Crystal, Symmetry, Theory, r2SCAN superconducting transition temperature from isotropic Eliashberg theory including any spin-orbit correction [K]
BeCu3Mg2, "P63/mmc, hexagonal", isotropic Eliashberg theory in r2SCAN, 0.0
Ho5SiSe5, C2/m, isotropic Eliashberg theory in r2SCAN, 0.0
Sc5AsSe4, "Immm, orthorhombic", isotropic Eliashberg theory in r2SCAN, 3.1
In6Cu6Y, "Immm, orthorhombic", isotropic Eliashberg theory in r2SCAN, 0.0
Ga3Zr2, "Fdd2, orthorhombic", isotropic Eliashberg theory in r2SCAN, 0.1
Pr12Ni6Ge, Im-3, isotropic Eliashberg theory in r2SCAN, 6.5
NbZr2C2, "C2/m, monoclinic", isotropic Eliashberg theory in r2SCAN, 0.6
Sc3Se4, "Cmmm, orthorhombic", isotropic Eliashberg theory in r2SCAN, 0.0